Calculated properties

Q: What does r2SCAN meta-GGA give for SrCaPbZr3O9 (No. 62) (remark: with spin-orbit coupling)?
A: The energy above competing phases is 33 meV/atom.

Task: estimate the r2SCAN+rVV10 result for CsIn2Sb2 (No. 71).
Answer: energy above competing phases 9 meV/atom and states at Fermi level 0.15 per eV per atom

Q: What does r2SCAN meta-GGA give for YMg5Pd (No. 63)?
A: The energy above competing phases is -11 meV/atom and the states at Fermi level is 0.38 per eV per atom.

Task: estimate the r2SCAN meta-GGA result for Rh2Te (No. 139) (remark: with spin-orbit coupling).
Answer: energy above competing phases 46 meV/atom

Task: estimate the r2SCAN meta-GGA result for Sc3TiB8 (No. 191).
Answer: energy above competing phases 6 meV/atom and states at Fermi level 0.27 per eV per atom

Task: estimate the r2SCAN+rVV10 result for Rb2CuTaTe4 (No. 70).
Answer: energy above competing phases 7 meV/atom

Task: estimate the r2SCAN meta-GGA result for SrC6F (No. 194).
Answer: energy above competing phases 19 meV/atom

Q: What does r2SCAN meta-GGA give for Cu2Si2As3P (Pmn21)?
A: The energy above competing phases is 44 meV/atom and the states at Fermi level is 0.36 per eV per atom.

Q: What does r2SCAN+rVV10 give for Ga2SbAs (Pmn21)?
A: The energy above competing phases is 22 meV/atom.

Q: What does r2SCAN meta-GGA give for NbCo (No. 221)?
A: The energy above competing phases is -48 meV/atom and the states at Fermi level is 0.37 per eV per atom.

Task: estimate the rev-vdW-DF2 result for HfPo2Te3 (No. 63) (remark: with spin-orbit coupling).
Answer: energy above competing phases 63 meV/atom

Q: What does r2SCAN+U give for TiTaO4 (No. 7)?
A: The energy above competing phases is 31 meV/atom.